Computed values

crystal	symmetry	system	method	result
Ge3Si7	Imm2	+1% uniaxial strain along [010]	Tersoff (force field)	ΔE vs. the undeformed cell 0.921 meV/atom; stress along the uniaxial loading direction (positive for tension) 1.432 GPa
trigonal SnGe	P3m1	-0.75% biaxial strain parallel to (112̄0)	GFN1-xTB (tight binding)	ΔE vs. the undeformed cell 0.836 meV/atom; mean in-plane stress σ_∥ (positive = tensile) -0.685 GPa
triclinic Ca₂V₂O₇ (calcium pyrovanadate)	P1̄	+2% biaxial strain parallel to (001)	GGA-PBEsol	ΔE vs. the undeformed cell 5.256 meV/atom; mean in-plane stress σ_∥ (positive = tensile) 3.148 GPa
RbTlCuAuI4	C2	-0.5% uniaxial strain along [100]	rev-vdW-DF2	ΔE vs. the undeformed cell 0.053 meV/atom; stress along the uniaxial loading direction (positive for tension) -0.126 GPa
orthorhombic SrSnO₃ (strontium tin oxide)	Imma	+2.25% [010]/[100] shear strain	vdW-DF-cx	ΔE vs. the undeformed cell 0.800 meV/atom; shearing stress (τ) 0.872 GPa
Hg5Se2Te3	R3m	+1.5% uniaxial strain along [1-100]	GAM	ΔE vs. the undeformed cell 0.609 meV/atom; stress along the uniaxial loading direction (positive for tension) 0.447 GPa
trigonal CsTiO₆I	P312	under biaxial strain of -3% in the (0001) plane, other dimensions fixed	GGA-PBEsol	ΔE vs. the undeformed cell 21.92 meV/atom; mean in-plane stress σ_∥ (positive = tensile) -7.083 GPa
orthorhombic Hf₃TiIr₄	Imm2	-0.5% biaxial strain parallel to (100)	MACE-MPA-0 (machine-learned potential)	ΔE vs. the undeformed cell 0.806 meV/atom; mean in-plane stress σ_∥ (positive = tensile) -1.525 GPa
coesite (silicon(IV) oxide)	-	-0.5% biaxial strain parallel to (010)	PET-OMat-S+D3(BJ) (machine-learned potential)	ΔE vs. the undeformed cell 0.415 meV/atom; mean in-plane stress σ_∥ (positive = tensile) -1.183 GPa
tetragonal InGaB₂N₄	I4̄2m	+1.6% axial strain along [001] at fixed cross-section	r2SCAN meta-GGA	ΔE vs. the undeformed cell 3.141 meV/atom; stress along the uniaxial loading direction (positive for tension) 7.242 GPa
trigonal Sn₃GeS₂Se₆	P3m1	under biaxial strain of +1.6% in the (0001) plane, other dimensions fixed	r2SCAN+D3(BJ)	ΔE vs. the undeformed cell 5.797 meV/atom; mean in-plane stress σ_∥ (positive = tensile) 2.276 GPa
tetragonal B₂PAs	I4̄2d	ε_[110] = -3%, uniaxial	PET-MAD-S 1.6 (machine-learned potential)	ΔE vs. the undeformed cell 12.11 meV/atom; stress along the uniaxial loading direction (positive for tension) -10.50 GPa
metacinnabar (mercury(II) sulfide)	-	+2.4% [110]/[001] shear strain	Stillinger-Weber (force field)	ΔE vs. the undeformed cell 1.355 meV/atom; shearing stress (τ) 0.711 GPa
monoclinic Hf₃N₄ (trihafnium tetranitride)	C2/m	under biaxial strain of -2.25% in the (001) plane, other dimensions fixed	DFT-LDA	ΔE vs. the undeformed cell 22.03 meV/atom; mean in-plane stress σ_∥ (positive = tensile) -13.11 GPa
rhombohedral Cu₃Si₂	R3̄m	+1.12% [0001]/[11̄00] shear strain	PET-OMAD-S (machine-learned potential)	ΔE vs. the undeformed cell 0.230 meV/atom; shearing stress (τ) 0.604 GPa
cubic ZrPdSn	F4̄3m	under biaxial strain of +2% in the (111) plane, other dimensions fixed	optB88-vdW	ΔE vs. the undeformed cell 14.24 meV/atom; mean in-plane stress σ_∥ (positive = tensile) 5.007 GPa
tetragonal Ga₂AlP₃	I4̄m2	+1.5% biaxial strain parallel to (001)	WC	ΔE vs. the undeformed cell 3.734 meV/atom; mean in-plane stress σ_∥ (positive = tensile) 1.910 GPa
rhombohedral La₄Ti₃O₁₂	R3̄	+2.4% biaxial strain parallel to (112̄0)	PET-OMat-S (machine-learned potential)	ΔE vs. the undeformed cell 10.81 meV/atom; mean in-plane stress σ_∥ (positive = tensile) 5.409 GPa
NaBrF2	P63/mmc	-1% uniaxial strain along [0001]	r2SCAN meta-GGA	ΔE vs. the undeformed cell 0.317 meV/atom; stress along the uniaxial loading direction (positive for tension) -0.554 GPa
hexagonal Zn₄InGaO₇	P6₃/mmc	-1.2% biaxial strain parallel to (0001)	r2SCAN meta-GGA	ΔE vs. the undeformed cell 3.053 meV/atom; mean in-plane stress σ_∥ (positive = tensile) -3.529 GPa
rhombohedral CdHgSTe	R3m	-2.4% biaxial strain parallel to (101̄0)	HSE06 hybrid DFT	ΔE vs. the undeformed cell 8.053 meV/atom; mean in-plane stress σ_∥ (positive = tensile) -1.768 GPa
orthorhombic AgTlTe	Pnma	+0.8% biaxial strain parallel to (001)	PET-OMat-S (machine-learned potential)	ΔE vs. the undeformed cell 0.341 meV/atom; mean in-plane stress σ_∥ (positive = tensile) 0.234 GPa
zinc-blende CdS	F-43m	+1.5% uniaxial strain along [111]	Stillinger-Weber (force field)	ΔE vs. the undeformed cell 1.925 meV/atom; stress along the uniaxial loading direction (positive for tension) 1.654 GPa
wurtzite GaP	P63mc	+1.6% uniaxial strain along [11-20]	GGA-PBEsol	ΔE vs. the undeformed cell 1.992 meV/atom; stress along the uniaxial loading direction (positive for tension) 2.157 GPa
Li2RaGeSe4	I-42m	-1.6% biaxial strain in the (001) plane	r2SCAN+D3(BJ)-ATM	ΔE vs. the undeformed cell 2.943 meV/atom; mean in-plane stress σ_∥ (positive = tensile) -1.116 GPa
monoclinic Cu₂ZnSnSeTe₃	Cm	+2% biaxial strain parallel to (001)	HSE06 hybrid DFT	ΔE vs. the undeformed cell 4.381 meV/atom; mean in-plane stress σ_∥ (positive = tensile) 1.247 GPa
trirutile-type magnesium ditantalate	-	ε_[110] = +1.6%, uniaxial	MACE-MPA-0+D3(BJ) (machine-learned potential)	ΔE vs. the undeformed cell 3.128 meV/atom; stress along the uniaxial loading direction (positive for tension) 5.339 GPa
monoclinic Cu₂SiS₃	-	+1.8% [010]/[100] shear strain	PBEsol+D3(BJ)	ΔE vs. the undeformed cell 0.650 meV/atom; shearing stress (τ) 0.678 GPa
orthorhombic BeCd₂O₃	Imm2	-1.6% biaxial strain parallel to (001)	GGA-PBEsol	ΔE vs. the undeformed cell 2.237 meV/atom; mean in-plane stress σ_∥ (positive = tensile) -1.869 GPa
beta-GaS	P63/mmc	+0.75% uniaxial strain along [0001]	vdW-DF-C09	ΔE vs. the undeformed cell 0.127 meV/atom; stress along the uniaxial loading direction (positive for tension) 0.269 GPa
monoclinic ScBiS₂	C2/c	-2.4% axial strain along [010] at fixed cross-section	MACE-MPA-0 (machine-learned potential)	ΔE vs. the undeformed cell 3.432 meV/atom; stress along the uniaxial loading direction (positive for tension) -2.011 GPa
FeSi-type ruthenium monosilicide	P2₁3	ε_[001] = +1.5%, uniaxial	rVV10	ΔE vs. the undeformed cell 1.452 meV/atom; stress along the uniaxial loading direction (positive for tension) 2.246 GPa